{"compound": "aminated (001) surface of monoclinic HfO2 with bridging NH2 and OH densities of 3.8 and 3.8 nm⁻², respectively", "system": "reaction MoF6 → MoF5* + F*, 1.06 nm² supercell, gas pressure 10 Pa", "method": "transition-state theory on HSE06-D3(BJ)//r²SCAN+rVV10", "remark": "r2SCAN+rVV10 missed its lab check on sticking probabilities; other bonds change too; the slab has a lower form", "log10 of the reverse rate constant in s⁻¹ (250 °C)": 0.9}
{"compound": "bare Cu(111)", "system": "reaction Ru(tmm)(CO)3 → Ru(CO)3* + tmm* (Ru(tmm)(CO)3 = tricarbonyl(trimethylenemethane)ruthenium) at a full inhibitor layer of butyltrihydroxysilane (bound by Si(nBu)(OH)3 → SiC4H11O3* + ½ H2; 5.4 per nm²), 1.48 nm² cell, gas at 10 Pa", "method": "transition-state theory on r²SCAN+rVV10", "remark": "not checked against measurements; a surface atom is drawn up, over an unknown barrier; from a constrained structure, not a true saddle; its electronic state is in doubt; the final products' energy is unknown; the reference layer relaxed to a lower form; with estimated vibrations", "log10 of the net rate per site in s⁻¹, ignoring competing reactions (150 °C)": -46.9, "log10 of the net rate per site in s⁻¹, ignoring competing reactions (250 °C)": -38.0, "log10 of the net rate per site in s⁻¹, ignoring competing reactions (350 °C)": -31.9}
{"compound": "bare (110) face of tungsten", "system": "reaction MoCl5 → MoCl5* (between the inhibitors) at a full inhibitor layer of FC6H4NH2 (bound by FC6H4NH2 → C6H5NF* + ½ H2; 2.7 per nm²), 1.48 nm² supercell, gas pressure 10 Pa", "method": "transition-state theory on rev-vdW-DF2//r²SCAN+rVV10", "remark": "not checked against measurements; each molecule is taken to wait as the bound ion; from a constrained structure, not a true saddle; its electronic state is in doubt; the adsorbed precursor is ionized, so this holds only at about one per cell; the inhibitors move aside, over an unknown barrier; the top may be a constrained point on the way into the layer; with estimated vibrations", "log10 of the net rate per site in s⁻¹, ignoring competing reactions (250 °C)": -5.9, "log10 of the net rate per site in s⁻¹, ignoring competing reactions (400 °C)": -4.8, "log10 of the net rate per site in s⁻¹, ignoring competing reactions (550 °C)": -4.1}
{"compound": "amorphous WO3 with 4.1 OH/nm² (model of the native oxide on W)", "system": "reaction Ru(chd)(CO)3 → C9H7O3Ru* + H* (by C-H scission; Ru(chd)(CO)3 = tricarbonyl(1,3-cyclohexadiene)ruthenium), surface cell area 1.46 nm²", "method": "HSE06-D3(BJ)//r²SCAN+rVV10", "remark": "r2SCAN+rVV10 missed its lab check on barriers; a higher saddle may lie on the way; an unconfirmed saddle; one patch of a glass that a learned potential made", "activation barrier (from the adsorbed state) [eV]": 2.29, "transition-state energy (relative to the separated reactants) [eV]": 1.34}
{"compound": "bare TiN(100) surface", "system": "reaction Ru(EtCp)(NC4H4) → C11H12NRu* + H* (by C-H scission, on the surface's metal atoms; Ru(EtCp)(NC4H4) = (ethylcyclopentadienyl)(pyrrolyl)ruthenium) at a full inhibitor layer of bis(dimethylamino)dimethylsilane (bound by SiMe2(NMe2)2 → SiC4H12N* + C2H6N*; 1.1 per nm²), less one molecule per cell,, surface cell area 1.78 nm²", "method": "r²SCAN+rVV10", "Bader charge of the reacting Ti atom at the transition state [e]": 1.88, "Bader charge of the reacting C atom at the transition state [e]": -0.01, "Bader charge of the reacting H atom at the transition state [e]": -0.09}
{"compound": "bare (110) face of molybdenum", "system": "AlCl3 adsorbed on a full inhibitor layer of (dimethylamino)trimethylsilane (bound by SiMe3(NMe2) → SiC5H14N* + ½ H2; 2.0 per nm²), surface cell area 1.54 nm²", "method": "transition-state theory on optB88-vdW//r²SCAN+rVV10", "remark": "not checked against measurements; the inhibitors move aside, over an unknown barrier; with estimated vibrations", "Arrhenius activation energy of molecular desorption (250 °C) [eV]": 1.91, "log10 of the rate constant of molecular desorption in s⁻¹ (150 °C)": -5.8, "log10 of the rate constant of molecular desorption in s⁻¹ (250 °C)": -1.5, "log10 of the rate constant of molecular desorption in s⁻¹ (350 °C)": 1.5}
{"compound": "Si(110):H with one Si–H bond per top-layer atom", "system": "tricarbonyl(trimethylenemethane)ruthenium adsorbed, surface cell area 1.25 nm²", "method": "ωB97M-V//r²SCAN+rVV10", "remark": "not checked against measurements", "molecular adsorption energy (negative if bound) [eV]": -0.44}
{"compound": "bare (111) face of platinum", "system": "H2O adsorbed on a full inhibitor layer of butanal (bound by butanal → C4H7O* + ½ H2; 5.4 per nm²), surface cell area 1.67 nm²", "method": "optB88-vdW//r²SCAN+rVV10", "remark": "r2SCAN+rVV10 missed its lab check on layers' densities and losses", "molecular adsorption energy (negative if bound) [eV]": -0.10}
{"compound": "disordered RuO2 layer on Ru(0001), with 3.8 OH per nm² (a model of ruthenium's native oxide)", "system": "tris(acetylacetonato)ruthenium adsorbed, 1.57 nm² cell", "method": "transition-state theory on optB88-vdW//r²SCAN+rVV10", "remark": "not checked against measurements; its electronic state is in doubt; one patch of a glass that a learned potential made", "Arrhenius activation energy of molecular desorption (250 °C) [eV]": 1.69, "log10 of the rate constant of molecular desorption in s⁻¹ (150 °C)": 1.2, "log10 of the rate constant of molecular desorption in s⁻¹ (250 °C)": 5.1, "log10 of the rate constant of molecular desorption in s⁻¹ (350 °C)": 7.7, "log10 of the rate constant of molecular desorption in s⁻¹ (450 °C)": 9.5}
{"compound": "a-Si3N4 with 4.3 NH2/nm² and 4.3 NH/nm²", "system": "reaction N-H* + Ru(EtCp)2 → N-Ru(EtCp)* + EtCpH (Ru(EtCp)2 = bis(ethylcyclopentadienyl)ruthenium) at a full inhibitor layer of phenol (bound by phenol → C6H5O* + H*; 1.7 per nm²), less one molecule per cell,, 1.16 nm² supercell, gas pressure 10 Pa", "method": "transition-state theory on optB88-vdW//r²SCAN+rVV10", "remark": "not checked against measurements; an unconfirmed saddle; its edge-sharing tetrahedra may be unusually reactive; one patch of a glass that a learned potential made; the slab has a lower form; with estimated vibrations", "log10 of the net rate per site in s⁻¹, ignoring competing reactions (150 °C)": -19.7, "log10 of the net rate per site in s⁻¹, ignoring competing reactions (250 °C)": -13.3, "log10 of the net rate per site in s⁻¹, ignoring competing reactions (350 °C)": -10.5}
{"compound": "bare (0001) face of ruthenium", "system": "bis(hexafluoroacetylacetonato)copper adsorbed, surface cell area 1.57 nm²", "method": "RPBE//r²SCAN+rVV10", "remark": "not checked against measurements; crowded by its periodic images; the adsorbed molecule has a nearly broken bond", "molecular adsorption energy (negative if bound) [eV]": -0.02}
{"compound": "amorphous SiO2 with 4.1 F per nm²", "system": "reaction Ru(PhEt)(Et-chd) → Ru(PhEt)* + Et-chd (Ru(PhEt)(Et-chd) = (1-ethyl-1,4-cyclohexadiene)(ethylbenzene)ruthenium), 1.45 nm² cell", "method": "r²SCAN+rVV10", "remark": "a structure isn't fully relaxed; an unconfirmed saddle; one patch of a glass that a learned potential made; the slab has a lower form", "Bader charge of the reacting F atom at the transition state [e]": -0.87, "Bader charge of the reacting Ru atom at the transition state [e]": 0.64}